{"formula": "Al6As5Sb", "sg": "R3", "case": "Va_Al⁰ (site 4 of 4), periodic cell with 48 atoms", "xc": "r2SCAN", "average outward movement of the atoms coordinating the defect site [Å]": -0.072, "largest atomic shift in the host crystal [Å]": 0.175}